DD-RSH-CAM run on 3C-SiC, Ta interstitial finished: shortest Ta–C separation, defect charge +5 = 1.96 Å, shortest Ta–C separation, defect charge +4 = 1.96 Å, shortest Ta–C separation, defect charge +3 = 1.87 Å, shortest Ta–C separation, defect charge +2 = 1.92 Å, shortest Ta–C separation, defect charge +1 = 1.93 Å, shortest Ta–C separation, defect charge 0 = 1.90 Å